Calculations on atomic N adsorbed on hydroxylated monoclinic HfO2(-111), with 2.3 terminal OH and 2.3 bridging OH per nm² (coverage 0.76 per nm²) with r2SCAN+rVV10 (remark: a bond of the surface opens) yield a shortest bond from adsorbate N to surface Hf of 2.20 Å and a shortest bond from adsorbate N to surface O of 1.34 Å.